Computed values

1. VN in P-6m2, Li on V's site: PBEsol on r2SCAN geometries (remark: not checked against measurements) solution energy (against bulk Li and bulk V) 3.13 eV
2. Y interstitial in a-Mo<sub>2</sub>C, inserted into the largest voids, then relaxed, average over sites: PBEsol on r2SCAN geometries (remark: not checked against measurements; a learned potential made the glass) solution energy (against bulk Y) 0.85 eV
3. TaN in P-6m2, No. 187, Rh interstitial: DFT (r2SCAN) (remark: not checked against measurements) solution energy (against bulk Rh) 11.14 eV
4. HfB<sub>2</sub> in P6/mmm, No. 191, Li interstitial: optB86b-vdW on r2SCAN geometries (remark: not checked against measurements; may not be converged with the cell's size) solution energy (against bulk Li) 6.53 eV
5. WC in P-6m2, No. 187, W-site vanadium, Δμ<sub>i</sub> ≤ 0 and vacancy E<sub>f</sub> ≥ 0 as the only bounds on the rich limits, no limits from other compounds: optB86b-vdW on r2SCAN geometries (remark: not checked against measurements) solution energy (W-rich, V from bulk V) 0.09 eV, solution energy (C-rich, V from bulk V) -0.40 eV
6. Ti<sub>5</sub>Si<sub>3</sub> in P6<sub>3</sub>/mcm, No. 193, bromine trapped by the titanium vacancy, lowest-energy Ti site, Br coordinated by 5 Ti and 3 Si, vacancy formation energy included, Br from HBr with H<sub>2</sub> released, Ti referenced to the pure element: r2SCAN+rVV10 on rescaled r2SCAN geometries (remark: not checked against measurements) solution energy (without zero-point energy) 2.68 eV, solution energy (with zero-point energy from r2SCAN) 2.68 eV
7. CuAl<sub>2</sub> in I4/mcm, No. 140, Cu-site Cd: optB86b-vdW on r2SCAN geometries (remark: not checked against measurements) solution energy (against bulk Cd and bulk Cu) 1.55 eV
8. added Hf atom in a-SiN:H (H content 20 at.%), net charge +1, Fermi energy at midgap, cell average over ground-state sites: PBEsol on r2SCAN geometries (remark: not checked against measurements; the glass is a bond-switching model; charge or spin leaves the guest in some cells; the glass settled further in some cells) solution energy (against bulk Hf) 0.88 eV, solution energy (against a free Hf atom) -6.18 eV